| Formula | Method | Remark | Hole barrier [eV] |
|---|---|---|---|
| Ir$_{3}$Zr/a-Al$_{2}$O$_{3}$ | r2SCAN with HSE06 band edges | a learned potential made the glass; doubtful | 4.024 |
| crystalline IrW on amorphous Al2O3 with 2 O/nm² between them | r2SCAN with HSE06 band edges | a learned potential made the glass; doubtful | 3.494 |